compound & symmetry & case & theory & result \\
\hline
Sr$_{2}$HfS$_{4}$ & Pbam & T = 300 K & r²SCAN+rVV10 & 3rd-order/2nd-order force ratio in percent for thermal displacements with classical statistics 18; 100 × τ$_{4ph}$⁻¹/τ$_{total}$⁻¹ for heat-carrying modes 12; percentage of lattice thermal conductivity from wave-like tunnelling 8 \\
Ba$_{3}$SnP$_{3}$ & P2$_{1}$/c & T = 600 K & r²SCAN+rVV10 & 3rd-order/2nd-order force ratio in percent for thermal displacements with classical statistics 29; 100 × τ$_{4ph}$⁻¹/τ$_{total}$⁻¹ for heat-carrying modes 19; percentage of lattice thermal conductivity from wave-like tunnelling 43 \\
WGe$_{2}$ & I4/mmm & T = 300 K & r²SCAN & 3rd-order/2nd-order force ratio in percent for thermal displacements with classical statistics 13; 100 × τ$_{4ph}$⁻¹/τ$_{total}$⁻¹ for heat-carrying modes 10; percentage of lattice thermal conductivity from wave-like tunnelling 1 \\
4H-SnS$_{2}$ & P6$_{3}$mc & T = 600 K & r²SCAN+rVV10 & 3rd-order/2nd-order force ratio in percent for thermal displacements with classical statistics 22; 100 × τ$_{4ph}$⁻¹/τ$_{total}$⁻¹ for heat-carrying modes 8; percentage of lattice thermal conductivity from wave-like tunnelling 3 \\
Ba3SrTe4 & Cmmm & at 300 K & r²SCAN+rVV10 & 3rd-order/2nd-order force ratio in percent for thermal displacements with classical statistics 20; 100 × τ$_{4ph}$⁻¹/τ$_{total}$⁻¹ for heat-carrying modes 15; percentage of lattice thermal conductivity from wave-like tunnelling 3 \\
Y2MoO6 & C2/c & at 300 K & r²SCAN & 3rd-order/2nd-order force ratio in percent for thermal displacements with classical statistics 14; 100 × τ$_{4ph}$⁻¹/τ$_{total}$⁻¹ for heat-carrying modes 5; percentage of lattice thermal conductivity from wave-like tunnelling 21 \\
SrRu$_{2}$O$_{6}$ & P$\bar{3}$1m & T = 300 K & r²SCAN & 3rd-order/2nd-order force ratio in percent for thermal displacements with classical statistics 16; 100 × τ$_{4ph}$⁻¹/τ$_{total}$⁻¹ for heat-carrying modes 6; percentage of lattice thermal conductivity from wave-like tunnelling 3 \\
Cu$_{3}$MnSe$_{2}$S$_{2}$ & C2 & T = 300 K & r²SCAN & 3rd-order/2nd-order force ratio in percent for thermal displacements with classical statistics 29; 100 × τ$_{4ph}$⁻¹/τ$_{total}$⁻¹ for heat-carrying modes 25; percentage of lattice thermal conductivity from wave-like tunnelling 3 \\
CrP$_{2}$S$_{6}$ & R3 & T = 600 K & r²SCAN+rVV10 & 3rd-order/2nd-order force ratio in percent for thermal displacements with classical statistics 25; 100 × τ$_{4ph}$⁻¹/τ$_{total}$⁻¹ for heat-carrying modes 10; percentage of lattice thermal conductivity from wave-like tunnelling 3 \\
Sr$_{2}$ZnSbP & P2$_{1}$/m & T = 600 K & r²SCAN+rVV10 & 3rd-order/2nd-order force ratio in percent for thermal displacements with classical statistics 29; 100 × τ$_{4ph}$⁻¹/τ$_{total}$⁻¹ for heat-carrying modes 18; percentage of lattice thermal conductivity from wave-like tunnelling 13 \\
InGa$_{2}$CrS$_{6}$ & C2/c & T = 300 K & r²SCAN & 3rd-order/2nd-order force ratio in percent for thermal displacements with classical statistics 18; 100 × τ$_{4ph}$⁻¹/τ$_{total}$⁻¹ for heat-carrying modes 19; percentage of lattice thermal conductivity from wave-like tunnelling 11 \\
TeO3 & R-3c & at 600 K & r²SCAN & 3rd-order/2nd-order force ratio in percent for thermal displacements with classical statistics 18; 100 × τ$_{4ph}$⁻¹/τ$_{total}$⁻¹ for heat-carrying modes 5; percentage of lattice thermal conductivity from wave-like tunnelling 2 \\
Ta$_{2}$O$_{5}$ & Cmcm & T = 600 K & r²SCAN & 3rd-order/2nd-order force ratio in percent for thermal displacements with classical statistics 20; 100 × τ$_{4ph}$⁻¹/τ$_{total}$⁻¹ for heat-carrying modes 22; percentage of lattice thermal conductivity from wave-like tunnelling 15 \\
YCuZnP2 & P3m1 & at 600 K & r²SCAN & 3rd-order/2nd-order force ratio in percent for thermal displacements with classical statistics 28; 100 × τ$_{4ph}$⁻¹/τ$_{total}$⁻¹ for heat-carrying modes 33; percentage of lattice thermal conductivity from wave-like tunnelling 7 \\
MgRu$_{2}$O$_{6}$ & P321 & T = 600 K & r²SCAN & 3rd-order/2nd-order force ratio in percent for thermal displacements with classical statistics 21; 100 × τ$_{4ph}$⁻¹/τ$_{total}$⁻¹ for heat-carrying modes 3; percentage of lattice thermal conductivity from wave-like tunnelling 13 \\
MgZnSeS & R3m & at 600 K & r²SCAN & 3rd-order/2nd-order force ratio in percent for thermal displacements with classical statistics 29; 100 × τ$_{4ph}$⁻¹/τ$_{total}$⁻¹ for heat-carrying modes 23; percentage of lattice thermal conductivity from wave-like tunnelling 2 \\
Pt$_{2}$Al$_{3}$ & P$\bar{3}$m1 & T = 300 K & r²SCAN & 3rd-order/2nd-order force ratio in percent for thermal displacements with classical statistics 18; 100 × τ$_{4ph}$⁻¹/τ$_{total}$⁻¹ for heat-carrying modes 5; percentage of lattice thermal conductivity from wave-like tunnelling 1 \\
CsYZnSe3 & Cmcm & at 300 K & r²SCAN+rVV10 & 3rd-order/2nd-order force ratio in percent for thermal displacements with classical statistics 20; 100 × τ$_{4ph}$⁻¹/τ$_{total}$⁻¹ for heat-carrying modes 12; percentage of lattice thermal conductivity from wave-like tunnelling 6 \\
Sb$_{4}$Te$_{3}$ & R$\bar{3}$m & T = 300 K & r²SCAN+rVV10 & 3rd-order/2nd-order force ratio in percent for thermal displacements with classical statistics 21; 100 × τ$_{4ph}$⁻¹/τ$_{total}$⁻¹ for heat-carrying modes 13; percentage of lattice thermal conductivity from wave-like tunnelling 9 \\
MoCl3 & P-31c & at 600 K & r²SCAN+U+rVV10 & 3rd-order/2nd-order force ratio in percent for thermal displacements with classical statistics 25; 100 × τ$_{4ph}$⁻¹/τ$_{total}$⁻¹ for heat-carrying modes 19 \\
NaDySe$_{2}$ & R$\bar{3}$m & T = 600 K & r²SCAN+rVV10 & 3rd-order/2nd-order force ratio in percent for thermal displacements with classical statistics 29; 100 × τ$_{4ph}$⁻¹/τ$_{total}$⁻¹ for heat-carrying modes 18; percentage of lattice thermal conductivity from wave-like tunnelling 9 \\
SrAlIO$_{6}$ & P$\bar{3}$1c & T = 600 K & r²SCAN & 3rd-order/2nd-order force ratio in percent for thermal displacements with classical statistics 17; 100 × τ$_{4ph}$⁻¹/τ$_{total}$⁻¹ for heat-carrying modes 7; percentage of lattice thermal conductivity from wave-like tunnelling 9 \\
chalcopyrite CuGaS$_{2}$ & - & T = 600 K & r²SCAN & 3rd-order/2nd-order force ratio in percent for thermal displacements with classical statistics 29; 100 × τ$_{4ph}$⁻¹/τ$_{total}$⁻¹ for heat-carrying modes 23; percentage of lattice thermal conductivity from wave-like tunnelling 5 \\
Ni$_{2}$MnPtO$_{8}$ & P2/m & T = 600 K & r²SCAN+U & 3rd-order/2nd-order force ratio in percent for thermal displacements with classical statistics 20; 100 × τ$_{4ph}$⁻¹/τ$_{total}$⁻¹ for heat-carrying modes 7; percentage of lattice thermal conductivity from wave-like tunnelling 7 \\
SrCuCrS$_{3}$ & P2$_{1}$/m & T = 300 K & r²SCAN & 3rd-order/2nd-order force ratio in percent for thermal displacements with classical statistics 19; 100 × τ$_{4ph}$⁻¹/τ$_{total}$⁻¹ for heat-carrying modes 9; percentage of lattice thermal conductivity from wave-like tunnelling 7 \\
CrTaO$_{4}$ & I4$_{1}$md & T = 600 K & r²SCAN+U & 3rd-order/2nd-order force ratio in percent for thermal displacements with classical statistics 19; 100 × τ$_{4ph}$⁻¹/τ$_{total}$⁻¹ for heat-carrying modes 8; percentage of lattice thermal conductivity from wave-like tunnelling 8 \\
LaGaOS$_{2}$ & Pca2$_{1}$ & T = 300 K & r²SCAN & 3rd-order/2nd-order force ratio in percent for thermal displacements with classical statistics 17; 100 × τ$_{4ph}$⁻¹/τ$_{total}$⁻¹ for heat-carrying modes 5; percentage of lattice thermal conductivity from wave-like tunnelling 4 \\
orthorhombic CuGeO$_{3}$ & - & T = 300 K & r²SCAN+rVV10 & 3rd-order/2nd-order force ratio in percent for thermal displacements with classical statistics 16; 100 × τ$_{4ph}$⁻¹/τ$_{total}$⁻¹ for heat-carrying modes 15; percentage of lattice thermal conductivity from wave-like tunnelling 2 \\
CsVBr3 & P63/mmc & at 300 K & r²SCAN+U+rVV10 & 3rd-order/2nd-order force ratio in percent for thermal displacements with classical statistics 24; 100 × τ$_{4ph}$⁻¹/τ$_{total}$⁻¹ for heat-carrying modes 22; percentage of lattice thermal conductivity from wave-like tunnelling 8 \\
In$_{2}$MoO$_{6}$ & P4$_{2}$/mnm & T = 300 K & r²SCAN & 3rd-order/2nd-order force ratio in percent for thermal displacements with classical statistics 16; 100 × τ$_{4ph}$⁻¹/τ$_{total}$⁻¹ for heat-carrying modes 7; percentage of lattice thermal conductivity from wave-like tunnelling 8 \\
Sc$_{3}$ZrO$_{6}$ & P2$_{1}$/m & T = 600 K & r²SCAN & 3rd-order/2nd-order force ratio in percent for thermal displacements with classical statistics 19; 100 × τ$_{4ph}$⁻¹/τ$_{total}$⁻¹ for heat-carrying modes 6; percentage of lattice thermal conductivity from wave-like tunnelling 18 \\
K$_{3}$BiSe$_{3}$ & P2$_{1}$3 & T = 300 K & r²SCAN+rVV10 & 3rd-order/2nd-order force ratio in percent for thermal displacements with classical statistics 27; 100 × τ$_{4ph}$⁻¹/τ$_{total}$⁻¹ for heat-carrying modes 8; percentage of lattice thermal conductivity from wave-like tunnelling 26 \\